DFT results

r²SCAN run on In3Sb2P (I-4m2) (remark: doubtful: the cell and its end members may not have kept one structure) finished: energy relative to the composition-weighted average of InSb and InP in their F-43m forms = 45.83 meV/atom
WC run on In2SbP (P-4m2) (remark: doubtful: it includes the strain energy of another functional's geometry) finished: energy relative to the composition-weighted average of InSb and InP in their F-43m forms = 49.03 meV/atom